Task: estimate the fully quasi-harmonic phonons in HSE06 (with r2SCAN's k-mesh correction) result for MgZr2O5 in Cmcm.
Answer: directionally averaged coefficient of linear thermal expansion at 300 K from HSE06 within the full quasiharmonic approximation 6.3 ppm/°C

Q: What does fully quasi-harmonic phonons in HSE06 (with r2SCAN's k-mesh correction) give for MgHf3N4 in R-3m?
A: The directionally averaged coefficient of linear thermal expansion at 300 K from HSE06 within the full quasiharmonic approximation is 8.4 ppm/°C.

Task: estimate the fully quasi-harmonic phonons in HSE06 (with r2SCAN's k-mesh correction) result for MgZn2S3 in Cmc2_1.
Answer: directionally averaged coefficient of linear thermal expansion at 300 K from HSE06 within the full quasiharmonic approximation 6.7 ppm/°C

Q: What does fully quasi-harmonic phonons in HSE06 (with r2SCAN's k-mesh correction) give for GaAl2N3 in Cm?
A: The directionally averaged coefficient of linear thermal expansion at 300 K from HSE06 within the full quasiharmonic approximation is 3.2 ppm/°C.

Q: What does fully quasi-harmonic phonons in HSE06 (with r2SCAN's k-mesh correction) give for NbBO4 in I41/amd?
A: The directionally averaged coefficient of linear thermal expansion at 300 K from HSE06 within the full quasiharmonic approximation is 3.2 ppm/°C.

Q: What does fully quasi-harmonic phonons in HSE06 (with r2SCAN's k-mesh correction) give for Ti2Si in I4/mcm?
A: The directionally averaged coefficient of linear thermal expansion at 300 K from HSE06 within the full quasiharmonic approximation is 7.6 ppm/°C.

Task: estimate the fully quasi-harmonic phonons in HSE06 (with r2SCAN's k-mesh correction) result for triclinic La2W2O9.
Answer: directionally averaged coefficient of linear thermal expansion at 300 K from HSE06 within the full quasiharmonic approximation 6.7 ppm/°C

Task: estimate the fully quasi-harmonic phonons in HSE06 (with r2SCAN's k-mesh correction) result for Ca2InTaO6 in P21/c.
Answer: directionally averaged coefficient of linear thermal expansion at 300 K from HSE06 within the full quasiharmonic approximation 8.8 ppm/°C

Q: What does fully quasi-harmonic phonons in HSE06 (with r2SCAN's k-mesh correction) give for Ga2TeS2 in I41md?
A: The directionally averaged coefficient of linear thermal expansion at 300 K from HSE06 within the full quasiharmonic approximation is 9.2 ppm/°C.

Q: What does fully quasi-harmonic phonons in HSE06 (with r2SCAN's k-mesh correction) give for α-gallium fluoride?
A: The directionally averaged coefficient of linear thermal expansion at 300 K from HSE06 within the full quasiharmonic approximation is 23.8 ppm/°C.

Task: estimate the fully quasi-harmonic phonons in HSE06 (with r2SCAN's k-mesh correction) result for orthorhombic zinc monoarsenide.
Answer: directionally averaged coefficient of linear thermal expansion at 300 K from HSE06 within the full quasiharmonic approximation 12.2 ppm/°C